DFT results

[r2SCAN, from the optical spectrum] Bi2La2O7 [Fd-3m, #227]: intraband plasma energy ħω_p = 1.65 eV
[r2SCAN, from the optical spectrum] CaSc3Ni8 [R3m]: intraband plasma energy ħω_p = 3.11 eV
[r2SCAN, from the optical spectrum] ZrTaN2 [P4/mmm]: intraband plasma energy ħω_p = 9.86 eV
[PBEsol, from the optical spectrum] YCa2Se3 [P-3m1, #164], wavelength: 633, thickness: 10: intraband plasma energy ħω_p = 3.34 eV